{"compound": "KTi₂Bi₂H", "space_group": "P4/mmm", "method": "DFT (PBEsol)", "net spin moment [Bohr magnetons per atom]": 0.00}